First-principles data

Compound; Space group; System; Theory; Bulk modulus [GPa]
CuLiBaO₂; No. 74; 1/1 SL; MACE-MPA-0 (machine-learned potential); 63
GaPd₂SrSi; No. 129; -; SevenNet-0 (machine-learned potential); 85